First-principles data

Crystal, Space group, Method, Density of states within about 0.2 eV of the Fermi level [states/eV per atom]
orthorhombic Mo5Cr3, Cmmm, r2SCAN meta-GGA, 0.577